Calculated properties

We ran LAK on TaSiC2 (R3m) and found that its computed band gap is 0.00 eV.

When Hg1 Na2 Se1 Si1 Te3 (Cm) is calculated with HSE, the computed band gap is 0.95 eV.

We ran vdW-DF2 on Ir1 Ru1 (Pm-3m) and found that its computed band gap is 0.00 eV.

When As1 Au1 B1 P1 (Pmm2) is calculated with HSE, the computed band gap is 0.00 eV.

When Mo1 Ru2 W1 (Pmmm) is calculated with GGA-PBEsol, the computed band gap is 0.00 eV.

When Al4 Co6 Nb1 Ta1 (I4/mmm) (-2.25% biaxial strain in the (001) plane) is calculated with HSE, the computed band gap is 0.00 eV.

When CsLi2Br3 (P-4m2) is calculated with DFT-LDA, the computed band gap is 4.59 eV.

When CuIn3P2Se2 (P-4m2) is calculated with r²SCAN+D3(BJ), the computed band gap is 0.17 eV.

When Pd4AuSn (C2/m) (+1.5% uniaxial strain along [001], other dimensions held) is calculated with HSE, the computed band gap is 0.00 eV.

We ran HSE on Ge1 Mg2 N4 Si1 (I-4) and found that its computed band gap is 4.80 eV.

We ran WC on Ag2 Br3 I1 K6 (C2) and found that its computed band gap is 2.02 eV.

We ran HISS on Si2 Ti2 V1 (P4/mbm) and found that its computed band gap is 0.00 eV.